First-principles data

Within r2SCAN, CaRu₂O₆ in P3̄1m, no. 162 is found to have a magnetic ordering temperature in the mean-field approximation of 618 K, a bandwidth of the spin-wave dispersion of 117 meV and a spin-wave velocity along the fastest direction of 43 km/s. Sc₂Mg₃Co₂ in Cmmm, no. 65 was studied in r²SCAN+SOC, where its magnetic anisotropy constant K equals 0.11 MJ/m³ and its magnetic anisotropy energy (MAE) equals 0.047 meV per magnetic atom. A native B interstitial in MgB₂C₂ in Cmce, no. 64 (at the allowed chemical potentials that minimize its formation energy) was studied in r²SCAN with HSE06 band edges (remark: further charges may be stable), where its formation energy (charge -3, Fermi level at VBM) equals 8.51 eV. SrN in C2/m, no. 12 was studied in r2SCAN, where its RMS atomic displacement (Sr, a axis, 298 K) equals 0.092 Å, its RMS atomic displacement (Sr, b axis, 298 K) equals 0.090 Å, its u_rms of Sr along c at 298 K equals 0.090 Å, its RMS atomic displacement (N, a axis, 298 K) equals 0.105 Å, its RMS atomic displacement (N, b axis, 298 K) equals 0.107 Å and its u_rms of N along c at 298 K equals 0.106 Å. Ca₂MgSb₂ in Cmc2₁, no. 36 was studied in r²SCAN+SOC (remark: The undoped crystal's own electrons and holes change the coefficient by 10 μV/K or more up to 10¹⁸ per cm³ at 900 K, and the second set's often at heavier doping and lower temperature too. Those values hang on the gap, and on giving electrons and holes the same relaxation time. r2SCAN usually makes a gap too narrow. HSE06 gives these bands a gap of 0.85 eV), where its 300 K intrinsic carrier concentration equals 1e+13 cm⁻³. Within r2SCAN, Nb₂VFe in P4/mmm, no. 123 is found to have a TCW of 409 K. Within r²SCAN+rVV10, BaAg₂GeSeS₃ in P1, no. 1 is found to have an Ag RMS displacement per axis at 298 K of 0.169 Å, a Ba RMS displacement per axis at 298 K of 0.114 Å, a Ge RMS displacement per axis at 298 K of 0.099 Å, a Se RMS displacement per axis at 298 K of 0.112 Å and a S RMS displacement per axis at 298 K of 0.114 Å. Ca₂ZnMoN₄ in Pmn2₁, no. 31 was studied in r2SCAN, where its polaron effective mass m*p (electron) equals 3.9 m_e and its hole effective mass including the polaron correction equals 7.6 m_e. Interstitial H in Sm2Ti2O5S2 in I4/mmm was studied in r²SCAN with HSE06 band edges (remark: further charges may be stable; 4f levels left out), where its (+1/-1) defect level below the bottom of the conduction band equals 0.05 eV. Within r2SCAN, Ca₂Pd₃PtGa₄ in P4̄m2, no. 115 is found to have a platinum electric field gradient (Vzz) of 5.97 ×10²¹ V/m² and an asymmetry parameter η of the Pt EFG tensor of 0.00. Within r2SCAN, ScHf2CuAu2Zn3 in Amm2 is found to have a hafnium electric field gradient (Vzz) of 11.0 ×10²¹ V/m² and an asymmetry parameter η of the Hf EFG tensor of 0.06. Within r²SCAN with HSE06 band edges, a native W interstitial in tetragonal SrWO₄ (remark: further charges may be stable) is found to have a luminescence band width at room temperature for capture of an electron by the defect with charge +3 of 0.59 eV. Within r2SCAN, the 193Ir Mössbauer spectrum of IrPt2Zn4 in Cmmm is found to have a ΔEQ(Ir) of -2.12 mm/s, an iridium electric field gradient (Vzz) of -12.7 ×10²¹ V/m² and an asymmetry parameter η of the Ir EFG tensor of 0.71. a V₂MoO₈(010) (Cmm2)/antimony trisulfide (100) (Pnma) junction was studied in r²SCAN+rVV10, where its interface dipole potential equals 0.59 eV. Within r²SCAN with HSE06 band edges, As on Hf's site in NaHf2(AsO4)3 in R-3c (in the growth that favours it most) (remark: further charges may be stable) is found to have a formation energy (charge +1, Fermi level at VBM) of -1.34 eV and a formation energy (charge -1, Fermi level at VBM) of 4.48 eV. CoNiAl₂ in P4/mmm, no. 123 was studied in r2SCAN, where its position of the lowest plasmon resonance equals 18.40 eV and its localized surface plasmon resonance quality factor −ε1/ε2 at 633 nm equals 0.05.